When an In atom (bonded to 5 O at 2.05 to 2.31 Å) in a-InGaZnO4 (cooling rate 3 K/ps) (pristine, quenched model 1) is calculated with LAK on r²SCAN geometries (remark: such values missed their lab check, which had only other elements; a learned potential made the glass; the sign means little, as η is near 1), the ¹¹⁵In C_Q is -274 MHz.